Simulation summary

B4Co2FeNi (Pm, no. 6), external pressure of 4 GPa; DFT-PBE (remark: doubtful); density of states N(E) averaged over approximately EF ± 0.2 eV 0.290 states/eV per atom